r2SCAN run on SmAl4C3N (space group P-3m1), (0001) surface finished: r2SCAN molecular adsorption energy of CH₄ = -0.17 eV
r²SCAN+rVV10 run on CuBe2GaTe4 (space group I-42m) finished: net magnetic moment μ = 0.0 μB/atom